Formula	Symmetry	Theory	Remark	Highest Γ-point phonon frequency [1/cm]
ordered Ta0.75Nb0.25C	Cmmm, No. 65	MACE-MPA-0 (machine-learned potential)	without LO-TO splitting	681